Calculated properties

crystal & space group & theory & longitudinal speed of sound in a polycrystal [km/s] & transverse speed of sound in a polycrystal [km/s] & elastic Debye temperature [K] \\
\hline
In2AlGaS6 (indium aluminum gallium sulfide) & R3, No. 146 & DFT-PBEsol & 5.537 & 2.732 & 338.1 \\